| formula | symmetry | system | theory | remark | result |
|---|---|---|---|---|---|
| interstitial W solute atom in hydrogen-containing amorphous silicon nitride (SiN:H, 20% H) | - | q = +2, midgap Fermi level, mean over the most stable site in each supercell | HSE06 on r2SCAN geometries | not checked against measurements; the glass is a bond-switching model; the glass settled further in some cells | E_sol (ref. free W atom) -3.52 eV |
| Ir_i in amorphous MgSiO₃ | - | q = -1, midgap Fermi level, mean over the most stable site in each supercell | DD-PBE0 on r2SCAN geometries | not checked against measurements; a learned potential made the glass | E_sol (ref. free Ir atom) -1.11 eV |
| cubic Mo₃Si | Pm3̄n, #223 | Y replacing Si (Y_Si), element-rich limits at μi = μi(pure element) or where a vacancy formation energy reaches zero, other compounds neglected | optB86b-vdW on r2SCAN geometries | not checked against measurements | defect formation energy of dissolved Y, Mo-rich chemical potentials, bulk Y reference 2.88 eV; defect formation energy of dissolved Y, Si-rich chemical potentials, bulk Y reference 4.10 eV |
| Ge_i in amorphous Si₄O₅N₂ | - | q = +2, midgap Fermi level, mean over the most stable site in each supercell | PBEsol on r2SCAN geometries | not checked against measurements; a learned potential made the glass | solution energy relative to bulk Ge 2.61 eV; E_sol (ref. free Ge atom) -1.54 eV |
| hexagonal B₂Hf | P6/mmm, #191 | interstitial Si (Siᵢ) | DFT-r2SCAN | not checked against measurements; may not be converged with the cell's size; it pushes an atom of B off its site | solution energy of Si relative to bulk Si 8.57 eV |
| Mg_i in amorphous Ru₃₇Ta₃₇N₂₆ | - | seeded in the largest open-volume sites and relaxed, site-averaged | PBEsol on r2SCAN geometries | not checked against measurements; a learned potential made the glass | solution energy relative to bulk Mg 0.52 eV |
| hexagonal Si₃Ti₅ | P6₃/mcm, #193 | In replacing Ti (In_Ti), most stable of the symmetry-inequivalent sites, chemical-potential limits from the pure elements or the onset of spontaneous vacancies, other compounds neglected | optB86b-vdW on r2SCAN geometries | not checked against measurements | defect formation energy of dissolved In, Ti-rich chemical potentials, bulk In reference 1.84 eV; defect formation energy of dissolved In, Si-rich chemical potentials, bulk In reference 0.60 eV |
| glassy GeO₂ | - | one H2 molecule, deepest energy well in a single cell, centered 2.72 Å from the closest atom of the undisturbed matrix, with a closest contact of 2.52 Å between H and O | r2SCAN+rVV10 | not checked against measurements; a learned potential made the glass | insertion energy (from the gas phase, negative when bound) -0.15 eV; zero-point energy correction to the solution energy 0.08 eV |
| tetragonal IrO₂ | P4₂/mnm, #136 | interstitial C (Cᵢ), lowest-energy site, kick-out configuration with C on the O site, C coordinated by 1 O, host O displaced from lattice sites, C referenced to diamond | DFT-r2SCAN | not checked against measurements | energy of solution ΔE_sol (ZPE not included) 3.93 eV |
| hexagonal NbSi₂ | P6₂22, #180 | Be replacing Si (Be_Si) | RPBE on r2SCAN geometries | not checked against measurements | heat of solution of beryllium (references: bulk Be and bulk Si) 0.71 eV |
| hexagonal MoP | P6̄m2, #187 | Y replacing Mo (Y_Mo), element-rich limits at μi = μi(pure element) or where a vacancy formation energy reaches zero, other compounds neglected | PBEsol on r2SCAN geometries | not checked against measurements | defect formation energy of dissolved Y, Mo-rich chemical potentials, bulk Y reference 0.59 eV; defect formation energy of dissolved Y, P-rich chemical potentials, bulk Y reference -0.93 eV |
| cubic NZr | Fm3̄m, #225 | Cd replacing N (Cd_N), element-rich limits at μi = μi(pure element) or where a vacancy formation energy reaches zero, other compounds neglected | RPBE on r2SCAN geometries | not checked against measurements | defect formation energy of dissolved Cd, Zr-rich chemical potentials, bulk Cd reference 6.28 eV; defect formation energy of dissolved Cd, N-rich chemical potentials, bulk Cd reference 8.25 eV |